Calculations on CH3OH* → CH2OH* + H* on Rh(111) already carrying 11.9 × 10¹⁴ O adatoms/cm² (surface cell area 1.01 nm²) with RPBE//rev-vdW-DF2 (remark: not checked against measurements; the layer rearranges into a higher form than its reference, and a lower one may exist) yield a reaction energy (each species adsorbed separately) of 0.94 eV.
With RPBE//rev-vdW-DF2, we obtain for CH3CCHCCH3* → CH3CCHCCH2* + H* on Al/Cu-terminated θ-CuAl2(101) (remark: not checked against measurements; the surface itself rearranges) a reaction energy (each species adsorbed separately) of 0.18 eV.
With r²SCAN+rVV10//rev-vdW-DF2, we obtain for the reaction CCHCO* → CHC* + CO* on Ir(100) (remark: not checked against measurements) a reaction energy (each species adsorbed separately) of -1.41 eV.
With rev-vdW-DF2, we obtain for SiCl3OCH(CH3)2* dissociating to CH3CH(CH3)O* + SiCl3* on Si/Ti-terminated C54 TiSi2(131) in the a < b < c axis convention (remark: not checked against measurements) a reaction energy (each species adsorbed separately) of -1.85 eV.